First-principles data

## clean (110) facet of Cu, reaction MoO2Cl2 → MoO2Cl* + Cl* at a full inhibitor layer of aniline (bound by aniline → C6H6N* + ½ H2; 3.7 per nm²), less one molecule per cell,, 10 Pa gas pressure, 1.08 nm² cell
transition-state theory on r2SCAN+rVV10 results
remark: not checked against measurements; an upper limit; with estimated vibrations
log10 of the net rate per site in s⁻¹, ignoring competing reactions (250 °C): 4.2
log10 of the net rate per site in s⁻¹, ignoring competing reactions (400 °C): 4.2
log10 of the net rate per site in s⁻¹, ignoring competing reactions (550 °C): 4.1

## amorphous SiO$_{2}$ with 4.1 OH/nm², reaction O-H* + CoCp(CO)2 → O-Co(CO)2* + CpH (CoCp(CO)2 = dicarbonyl(cyclopentadienyl)cobalt) at a full inhibitor layer of acetic acid (bound by AcOH + OH* → C2H3O2* + H2O; 3.4 per nm²), less one molecule per cell,, 10 Pa gas pressure, 1.45 nm² cell
transition-state theory on rev-vdW-DF2//r2SCAN+rVV10 results
remark: not checked against measurements; one patch of a glass that a learned potential made; the slab has a lower form; with estimated vibrations
log10 of the rate constant of the reaction from the adsorbed state in s⁻¹ (250 °C): -6.2